Simulation summary

compound	symmetry	method	K_0 [GPa]
NaSe2Y	R-3m	r²SCAN+rVV10	44